Calculated properties

Compound	System	Method	Remark	Fermi level above the amorphous In3GaZn2O8 VBM at which charge states +4 and +2 have equal formation energy [eV]
V_O with 2 added H near the a-HfO2/a-In3GaZn2O8 interface	distance from interface 1 into the amorphous In3GaZn2O8: 2.9 Å	DFT-r2SCAN	one site in one model; the glass itself may hold the carrier; the passivant doesn't stay bonded at the defect; includes a wider rearrangement of the stack; the same calculation in HSE06 missed its lab check	1.15